V3Ir on SiGe(110)
functional: r2SCAN with HSE06 band edges
remark: this method failed its lab check
electron injection barrier: 0.57 eV
hole injection barrier: 0.46 eV

As in place of Si at the interface of NiSi(010) on Si(001), 1.69×10¹⁴ per cm²
functional: r²SCAN
remark: a nearly equal site gives another shift; an idealized interface; this method failed its lab check
relative energy E_rel on an interior Si lattice site (main interface site taken as zero): 0.59 eV
energy change on moving the dopant from the main interface site to the Si lattice site in the seventh atomic layer on the Si side: 0.50 eV
dopant energy on the Si lattice site in the third Si atomic layer from the interface, relative to the primary interface site: 0.16 eV
relative energy (Si site in the 2nd Si atomic layer vs. main interface site): 0.04 eV
relative energy E_rel on a lattice site in the 1st atomic plane of Si (main interface site taken as zero): 0.00 eV
ΔE vs. main interface site (Si site, NiSi atomic layer 1): 0.13 eV